one Au atom on suspended single-layer 1T-PtSe2 with a closest-spaced pair of V_Se, one per face, initial adsorption site, periodic layer of 46 atoms per supercell by HSE06+rVV10 on r2SCAN+rVV10 geometries -> highest filled level relative to the vacuum (on the atom's side) -5.41 eV, lowest empty level relative to the vacuum (on the atom's side) -4.37 eV
I⁻ formation from gaseous RhI4 by electron-induced ion-pair dissociation, leaving a rearranged RhI3⁺ fragment by ωB97M-V//ωB97X-D3(BJ) (remark: not checked against measurements; a ground state's spin is unsure) -> thermochemical threshold energy at 0 K 6.91 eV
gas-phase abstraction Ru(C6H6)(chd) + H → Ru(cyclo[CH2CHCHCHCHCH])(C6H6) + H2, chd: 1,3-cyclohexadiene by r2SCAN-D4//ωB97X-D3(BJ) (remark: the same calculation in ωB97M-V missed its lab check on transition metals' reaction enthalpies) -> reaction enthalpy at 298 K -84.8 kJ/mol
IrSb in P63/mmc, r2SCAN structure by DFT-r2SCAN (remark: the lattice has imaginary phonons at 295 K in one or more functionals) -> mean Fermi velocity 9.01 ×10⁵ m/s
WAl5 in P6322, hexagonal, (10-11) facet, outer planes as cut: Al/Al/Al/Al at depths of 0.0/0.3/0.6/0.9 Å, number 2 by rising energy of 2 such terminations, which differ deeper down by r2SCAN+rVV10//rev-vdW-DF2 (remark: not checked against measurements) -> work function 4.71 eV
bare (111) surface of Cu2O, ordered monolayer of the phosphonic acid C6H6F9O3P (R-PO(OH)2 → RPO3H* + H*, R = 1H,1H,2H,2H-perfluorohexyl, H* on a surface anion), 1-molecule cell, 3.23 molecules/nm² by rev-vdW-DF2 (remark: this kind of calculation missed its lab check; a non-stoichiometric surface may be more stable; includes a rearrangement of the surface) -> monolayer thickness (from the uncoated surface's top atom to the molecules', not counting H) 9.4 Å
monoclinic HfO2 in P21/c, F on O's site next to F on O's site, charge -1, spin 1/2, on the O site with 3 Hf at a mean 2.08 Å and the O site with 3 Hf at a mean 2.08 Å, about C1 symmetry, nucleus: F with 3 Hf at 2.23 to 2.33 Å, 1 F at 2.28 Å and 2 O at 2.53 to 2.54 Å, part of the defect, 2.23 Å from the atom with the most spin by DFT-HSE06 -> net spin on the atom (in its Voronoi cell) 0.019 electrons, net p spin on the atom (in its PAW sphere) 0.004 electrons
amorphous SiO2 film surface with an areal OH density of 4.1/nm², Mo(C6H6)2 adsorbed on a full inhibitor layer of acetic acid (bound by AcOH + OH* → C2H3O2* + H2O; 3.4 per nm²), 1.45 nm² supercell by transition-state theory on r2SCAN+rVV10 (remark: not checked against measurements; a structure isn't fully relaxed; one patch of a glass that a learned potential made; the slab has a lower form; with estimated vibrations) -> Arrhenius activation energy of molecular desorption (250 °C) 0.59 eV, log10 of the prefactor of molecular desorption in s⁻¹ (250 °C) 16.4, log10 of the rate constant of molecular desorption in s⁻¹ (150 °C) 9.4, log10 of the rate constant of molecular desorption in s⁻¹ (250 °C) 10.8, log10 of the rate constant of molecular desorption in s⁻¹ (350 °C) 11.7
AlBr adsorbed on Al/Sc-terminated Al3Sc(111) by detailed balance with unit sticking on RPBE//rev-vdW-DF2 (remark: the same calculation in rev-vdW-DF2 missed its lab check on binding energies) -> log10 of the desorption rate constant in s⁻¹ (200 °C) -2.6, log10 of the desorption rate constant in s⁻¹ (300 °C) 0.6, log10 of the desorption rate constant in s⁻¹ (400 °C) 2.8
LuB2C2 in P4/mbm, r2SCAN structure by DFT-PBEsol -> product ρλ of resistivity and mean free path (constant mean free path, along a) 15.7 ×10⁻¹⁶ Ω m², product ρλ of resistivity and mean free path (constant mean free path, along c) 13.7 ×10⁻¹⁶ Ω m², product ρλ of resistivity and mean free path (constant mean free path, from the conductivity's mean over directions) 15.0 ×10⁻¹⁶ Ω m²
bare NiSi (010) substrate (Pnma axes, b < a, c), surface Ni atom (bonded to 4 Si, and to C of the adsorbate; level with the adsorbate-free surface's top heavy atom) beside reacted EtCOOH (split into C3H5O (on Ni and Si) and OH (on Si)), at a coverage of 0.89/nm² by PBEsol ΔSCF on r2SCAN+rVV10 geometries (remark: its lab check passed, but had no case like this; the thin slab distorts; the surface is metastable, as it has a lower form; other products may be lower) -> core-level Ni 2p3/2 binding-energy shift (relative to the substrate's own line) -0.72 eV
CH2CH* → CH2* + CH* on Co/Si-terminated CoSi(100) by rev-vdW-DF2 -> C-C distance in the transition state (breaking bond) 2.10 Å, magnitude of the transition state's imaginary frequency (rigid slab) 344 cm-1, net Bader charge on the adsorbate in the transition state -1.50 e, zero-point correction to the forward barrier -0.10 eV
oxygen vacancy in amorphous InGaZnO4 (cooling rate 270 K/ps), EF at the CBM, referenced to ½O2 by DD-PBE0 (remark: a learned potential made the glass; not checked against measurements) -> standard deviation over samples of the lowest formation energy plus long-range migration barrier (charge +2) 0.21 eV
GeSi3 in P-4m2, tetragonal, point defect Co_i, ordered alloy, at the chemical-potential limit that minimizes the defect formation energy, μ_Co = -1.23 eV referenced to the element by r2SCAN with HSE06 band edges (remark: a lower state may be missing; the defect may not keep this charge in a larger cell; not checked against measurements) -> formation energy with Fermi level at valence band top (charge -2) 5.53 eV
the aqueous cleavage of the Si-Si bond of Si(SiH3)2F-SiH3 (a cluster model of silicon) by F⁻, 3 further explicit waters, etchant at 1 mol/L, associative path by r2SCAN-D4/SMD//B3LYP-D4 (remark: this method missed its lab check) -> Gibbs energy barrier at 25 °C (largest rise from the reactants or any minimum reached first) 71.7 kJ/mol, log10 of the Eyring rate per bond in s⁻¹ (25 °C, 1 mol/L of etchant) 0.2
(Al, H) co-doped rutile TiO2 (1 Ti-site Al and 1 interstitial H in 8 f.u.), lowest-energy configuration found, (110) film under -2% biaxial strain, space group P1 by DFT-PBEsol (remark: not checked against measurements) -> strain energy relative to the stress-free cell 39.9 meV per formula unit, mean in-plane stress (positive if tensile) -10.7 GPa
hexagonal boron nitride, point defect Mg_B by r2SCAN+rVV10 with HSE06 band edges (remark: such peaks were too low in GaN; this method missed its lab check on levels) -> emission peak if radiative (electron capture at charge 0) 2.74 eV
bare bixbyite In2O3(111) surface, reaction In* + 3 HCl(g) + DME(g) → In vacancy holding 3 H + InCl3(DME)(g) (DME = 1,2-dimethoxyethane) at a top In atom (originally bonded to 5 O), 1.78 nm² surface cell by r2SCAN+rVV10 (remark: not checked against measurements; the last uptake includes an O atom's return to its site) -> overall reaction energy per atom removed -2.62 eV
bare Mo(110), reaction [C3H5O]* + MoCl5 → Cl* + [C3H5O]MoCl4* at a full inhibitor layer of acetone (bound by acetone → C3H5O* + ½ H2; 4.6 per nm²), 1.54 nm² cell, gas at 10 Pa by transition-state theory on optB88-vdW//r2SCAN+rVV10 (remark: not checked against measurements; each molecule is taken to wait as the bound ion; from a constrained structure, not a true saddle; the adsorbed precursor is ionized, so this holds only at about one per cell; the top may be a constrained point on the way into the layer; with estimated vibrations) -> Arrhenius activation energy of the reaction from the adsorbed state (400 °C) 0.36 eV, log10 of the rate constant of the reaction from the adsorbed state in s⁻¹ (400 °C) 9.3, log10 of the forward rate per site in s⁻¹, ignoring the reverse reaction (400 °C) 4.1
hexagonal layered ZnO with the atomic layers fixed flat, on a wurtzite-phase (0001) template at +3% epitaxial strain by r2SCAN+rVV10 -> volume per cation site 22.05 Å³, c/a ratio 1.389, mean in-plane stress (positive if tensile) -8.1 GPa
gas-phase dissociative ionization e⁻ + TiCl(OMe) → TiCl⁺ + OCH3 + 2 e⁻ by PBE0-D3(BJ)//ωB97X-D3(BJ) (remark: not checked against measurements) -> thermochemical threshold energy at 0 K 11.69 eV
amorphous In-Ga-Zn-O (In:Ga:Zn = 1:1:4), In atom (with a share of the trapped electrons; neighbours O at 2.08, 2.15, 2.24, 2.41 and 2.48 Å; nearest metal Ga at 2.58 Å; 1.77 Å from the defect) at an O vacancy holding one H (charge -1; as H on metal; the missing O was bonded to 1 In and 3 Zn; nearest metals Ga at 1.5 Å, In at 1.8 Å, Zn at 2.5 Å, Zn at 2.6 Å and Zn at 3.3 Å) by LAK ΔSCF on r2SCAN geometries (remark: not checked against measurements; a learned potential made the glass; metals trap two of the electrons, and in HSE06 such forms are almost never as stable as charge +1; without the cell's charged background, about 0.2 eV higher per unit of positive charge) -> core-level In 3d binding-energy shift (relative to its element's mean in the defect-free film) -0.58 eV
SiH2F adsorbed on Si-terminated C49-TiSi2(021) (axes a < c < b) by rev-vdW-DF2 (remark: this method missed its lab check) -> formation energy (against HF(g), SiH4(g) and H2(g)) -1.99 eV
acid dissociation [La(OH)3(H2O)5] ⇌ [La(OH)4(H2O)2]⁻ + H⁺ + 2 H2O in water by ωB97M-V/SMD//B3LYP-D4 with 12 explicit outer waters (remark: this method missed its lab check; the method's mean absolute error on like measurements is 1.6 log units) -> pKa at 25 °C 14.7, standard Gibbs energy of reaction at 25 °C 84.1 kJ/mol